Task: estimate the r2SCAN meta-GGA result for PdIn2Sn2 (space group I41/amd).
Answer: volume 25 Å³ per atom

Q: What does r²SCAN+U+rVV10 give for trigonal VPaI6 (space group No. 162)?
A: The volume is 41 Å³ per atom.

Task: estimate the r²SCAN+U result for monoclinic NpRa3O6 (space group No. 12).
Answer: volume 20 Å³ per atom

Q: What does r²SCAN+U give for Cs11LiMn4O16 (space group I-42m)?
A: The volume is 21 Å³ per atom.

Q: What does r²SCAN+rVV10 give for monoclinic Ba6Sb2PI3 (space group No. 12)?
A: The volume is 43 Å³ per atom.

Task: estimate the r2SCAN meta-GGA result for Rb3Ca2H7 (space group I4/mmm).
Answer: volume 20 Å³ per atom

Q: What does r²SCAN+rVV10 give for triclinic Au3SrSb2 (space group No. 2)?
A: The volume is 24 Å³ per atom.

Task: estimate the r2SCAN meta-GGA result for monoclinic BiAuPd3 (space group No. 11).
Answer: volume 17 Å³ per atom